DFT results

At the r2SCAN + T-matrix and Boltzmann transport level, C-site Se in 4H-SiC (4H phase, 1×10²⁰ cm⁻³ defects on C h sites, charge state +2, without free-carrier scattering) (remark: this method missed its lab check on dopants that give free carriers; the defect's scattering is probably a little low) shows a κL (⊥ c, 300 K) of 185 W/m·K and a κL ∥ c at 300 K of 164 W/m·K.